First-principles data

HSE06 hybrid DFT run on BN (F-43m), Na on B's site, charge +1, 3 unpaired electrons (remark: its small supercell probably lowers the symmetry; from a small supercell, whose images affect the defect strongly) finished: interatomic separation r(Na-N) for the 3 N atoms closest to Na = 1.90 Å, stretching force constant between sodium and each of its 3 nearest nitrogen atoms = 16.2 eV/Å², 4th shortest Na–N interatomic distance = 1.90 Å, spring constant along the line from sodium to the 4th closest nitrogen atom = 14.7 eV/Å²